{"compound": "sodium lithium nickel oxide (Na₂LiNi₃O₆)", "space_group": "No. 2", "method": "r2SCAN+U", "sodium electric field gradient (V_zz) [×10²¹ V/m²]": -1.06, "(V_xx − V_yy)/V_zz at the Na site": 0.68, "magnitude of C_Q(Na) [MHz]": 2.67, "highest nuclear quadrupole resonance frequency of sodium [MHz]": 1.43, "lithium electric field gradient (V_zz) [×10²¹ V/m²]": 0.12, "(V_xx − V_yy)/V_zz at the Li site": 0.77}